DFT results

| Crystal | Space group | System | Method | Remark | Result |
|---|---|---|---|---|---|
| Al3GaZn2 | #63 | - | optB86b-vdW | - | calculated band-gap energy 0.00 eV |
| HgThTeO6 | P212121 | - | GGA-PBEsol | - | ΔH_f -1.80 eV/atom |
| LuNdF6 | #150 | - | r²SCAN | 4f moments left out | magnetization M 0.00 μ_B/atom |
| Os6Mo | #176 | - | r²SCAN | - | bulk modulus B 403 GPa |
| V6ON5 | P-62m | - | r²SCAN | - | magnetization M 0.00 μ_B/atom |
| PtSbAs | #198 | - | r2SCAN+rVV10 | - | ΔH_f -0.55 eV/atom |
| Tl2NiMnO6 | Ibca | - | r2SCAN+U | - | magnetization M 0.00 μ_B/atom |
| Sn2La2O5S2 | #139 | - | r²SCAN | - | magnetization M 0.00 μ_B/atom |
| Cs4Te3SeS2 | #2 | - | r2SCAN+rVV10 | - | shear modulus 8 GPa; Young's modulus 21 GPa |
| YMnGa | Pnma | double counting: fixed, bands: pbesol, kelvin: 600 | PBEsol+DMFT at 600 K with a fixed double counting | - | change in resistivity ρ on lowering the assumed scattering rate from Γ to Γ/10 1 %; S²σ (paramagnetic, DMFT, T = 600 K) 0.0 μW/(cm K²); electronic thermal conductivity κ_e in the paramagnetic state at 600 K from DMFT 7.2 W/(m·K) |
| TiRh2MgO6 | #146 | - | r2SCAN+U | - | bulk modulus B 214 GPa |
| Ir2SnBaO6 | #176 | - | HSE | - | magnetization M 0.00 μ_B/atom |